Simulation summary

| crystal | symmetry | system | theory | remark | radial force constant for the shortest B–O contact (counting O atoms neighbouring B or its unrelaxed site) [eV/Å²] | spring constant for stretching between boron and the 2nd closest oxygen atom adjacent to it or to its initial position [eV/Å²] | B–O stretching force constant for the 3rd nearest O among the neighbors of B and of its initial site [eV/Å²] | k_stretch(B–O) for the 4th closest O to B among those adjacent to it or to its initial site [eV/Å²] | radial force constant for the shortest B–Ga contact (counting Ga atoms neighbouring B or its unrelaxed site) [eV/Å²] | k_stretch(B–O) for the 5th closest O to B among those adjacent to it or to its initial site [eV/Å²] |
|---|---|---|---|---|---|---|---|---|---|---|
| α-Ga₂O₃ | R3̄c | B_Ga, charge +4, B relaxed off the site | r2SCAN meta-GGA | rough, as an atom is too loosely held to be harmonic | 20.6 | 13.5 | 12.2 | 0.2 | 6.7 | 1.7 |